First-principles data

Q: What does DD-r²SCAN give for a pair made of a P atom occupying a Si lattice site and a P atom occupying a Si lattice site (P_Si–P_Si) in quartz (SiO2) in P3221 (net spin 0 μB at charge +2 and 1 μB at charge +1) (remark: one charge is never the lowest (negative U); the pair isn't bound at some charges; one vibration describes it poorly; from an extrapolated curve; such values missed their lab check)?
A: The Huang–Rhys factor in charge state +1, starting from the geometry of charge state +2 is 110.